Calculated properties

- La2Hf2O7 in the amorphous state, reaction Hf-O + H2O → Hf-OH + H-O of one molecule with one Hf-O bond, at one 2.03 Å bond picked for a low transition state, with the attacked Hf bonded to 6 O, and the leaving O to 1 Hf and 3 La at angles of 87°, 95° and 96° to the bond, before the molecule comes: r2SCAN+rVV10 (remark: a learned potential made the glass) net atomic charge on the attacked Hf (Bader) 2.57 e, Bader charge of the leaving oxygen -1.36 e